DFT results

AgAl₄ (R3̄m, no. 166); DFT-r2SCAN; root-mean-square Fermi velocity: 11.74 10⁵ m/s; plasma frequency along a: 8.20 eV; plasma frequency along b: 8.20 eV; plasma frequency along c: 8.47 eV
MgTi₃N₄ (Pm3̄m, no. 221); DFT-r2SCAN; root-mean-square Fermi velocity: 6.90 10⁵ m/s; plasma frequency along a: 5.61 eV; plasma frequency along b: 5.61 eV; plasma frequency along c: 5.61 eV
cubic CuIr₂S₄; DFT-r2SCAN; root-mean-square Fermi velocity: 2.52 10⁵ m/s; plasma frequency along a: 2.28 eV; plasma frequency along b: 2.28 eV; plasma frequency along c: 2.28 eV
ScTi₃N₄ (I4/mmm, no. 139); DFT-r2SCAN; root-mean-square Fermi velocity: 6.49 10⁵ m/s; plasma frequency along a: 6.91 eV; plasma frequency along b: 6.91 eV; plasma frequency along c: 4.00 eV